| compound | space group | system | method | net p-electron spin within the atom's projector augmented-wave sphere [electrons] |
|---|---|---|---|---|
| alpha-alumina | R-3c | C substitutional on O complexed with a La substitutional on Al, charge -1, spin 1/2, about C1 symmetry, nucleus: O with 4 Al at 1.84 to 2.04 Å, 2.68 Å from the atom with the most spin | HSE06 | 0.026 |